crystal & space group & case & method & remark & result \\
\hline
AgTlGeF6 & P312, #149 & biaxially strained by -4.5% in the (0001) plane & DFT (r2SCAN) & - & calculated band-gap energy 3.40 eV \\
SrZrO2Se & P4mm & - & DFT (PBEsol) & - & calculated band-gap energy 2.33 eV \\
η-Hf3N2 & - & - & r2SCAN+D3(BJ) & - & ΔEf -1.66 eV atom⁻¹ \\
Zr2O & Pnnm, #58 & - & DFT (r2SCAN) & - & near-Fermi-level density of states (DOS, window half-width ≈ 0.2 eV) 0.403 states/eV per atom; free-carrier plasma energy averaged over all directions 3.168 eV; direction-averaged resistivity scaling figure of merit (ρ0λ) 20.64 10⁻¹⁶ Ω m² \\
RbCdP & P63/mmc, #194 & - & GAM & - & incompressibility 26 GPa \\
AgGaSe2O8 & C2/m, #12 & (001) plane strained biaxially by -3%, remaining dimensions unchanged & DFT (r2SCAN) & without LO-TO splitting & maximum zone-center phonon frequency (no LO-TO splitting) 974 cm^-1 \\
CdZn5S4Se2 & P3m1, #156 & - & Stillinger-Weber (force field) & - & polycrystalline shear modulus in the Voigt-Reuss-Hill approximation 33.69 GPa; Hill-averaged Young's modulus 88.71 GPa; single-crystal elastic constant C11 125.1 GPa; single-crystal elastic constant C12 56.47 GPa; single-crystal elastic constant C13 56.20 GPa; single-crystal elastic constant C33 138.3 GPa \\
cerium oxytelluride (Ce2O2Te) & P-3m1, #164 & - & PBEsol+SOC & - & magnetization M 0.38 μ_B/atom \\
Ni3Zn3Ga & R-3m, #166 & - & DFT (PBEsol) & - & cell volume per atom 12.8 Å3/atom \\
Li2RbPS4 & I-42m, #121 & - & DFT (PBEsol) & - & relative permittivity εr (electronic contribution, averaged over directions) 4.217; zero-frequency electronic refractive index (directional average) 2.054; linear birefringence (e-ray index minus o-ray index) 0.013 \\
Sr3Ca3Co2CuAl3 & Cm, #8 & - & HSE12 & - & near-Fermi-level density of states (DOS, window half-width ≈ 0.4 eV) 0.563 states/eV per atom; excess enthalpy over a mechanical mixture of R3m SrCaCuAl and R3m SrCaCoAl -2.705 meV/atom \\
Nb3Mo5 & P-4m2, #115 & - & PET-OMAD-S (machine-learned potential) & - & lowest optical phonon frequency at Γ (imaginary shown as negative) 139.2 cm^-1 \\
Hf2TaMoC4 & I4/mmm, #139 & - & DFT (PBEsol) & - & single-crystal elastic constant C33 649.3 GPa; single-crystal elastic constant C44 182.4 GPa; polycrystalline Poisson's ratio ν (Hill average) 0.213; vL (polycrystal) 6.785 km s⁻¹; polycrystalline transverse sound velocity 4.099 km s⁻¹; Debye temperature from elastic wave velocities 601.3 K \\
Cd3HgTe4 & R3m, #160 & uniaxially strained by +2.25% along [1-100] & hybrid DFT (HSE06) & without LO-TO splitting & maximum zone-center phonon frequency (no LO-TO splitting) 154 cm^-1 \\
Sn5Ge4C3 & Cm, #8 & - & DFT (r2SCAN) & doubtful & near-Fermi-level density of states (DOS, window half-width ≈ 0.4 eV) 0.265 states/eV per atom \\
Li2AgAuHfS4 & I222, #23 & - & mBJ & - & electron effective mass m* 0.47 mₑ \\